compound & symmetry & case & method & result \\
\hline
SbTeSe & C2/m & - & r²SCAN+rVV10 & rigidity modulus 13 GPa; modulus of elasticity in tension 34 GPa \\
Mn2TiGe & Fm-3m & (100) surface & r²SCAN & γ$_{surf}$ 1.50 J/m^2 \\